Computed values

Q: What does DFT-HSE06 give for NaVTeO6 (No. 143)?
A: The calculated band gap Eg is 3.20 eV.

Task: estimate the r2SCAN+rVV10 result for NaLiNb2O6 (No. 146).
Answer: theoretical density 4.59 g/cc, decomposition energy (negative if stable) 18 meV/atom and cohesive energy 6.13 eV per atom

Task: estimate the r2SCAN+U+rVV10 result for Cr2O3 (R-3c).
Answer: conduction-band density of states effective mass 9.27 m₀, smallest splitting between the lowest and next conduction bands near the conduction band minimum 0.10 eV, m*e along the lightest axis 2.80 m₀, largest principal value of the conduction-band effective mass tensor 3.12 m₀, energy separation to the next conduction band at the CBM 0.47 eV and DOS effective mass md* for holes 18.01 m₀

Task: estimate the DFT-PBE result for CsMg4Bi3 (No. 123).
Answer: net magnetization 0.00 μB per atom